## Au2CuSn3 [P-3m1], (10-10) surface, 7.4 Å film
GGA-PBEsol results
computed band-gap energy: 0.0 eV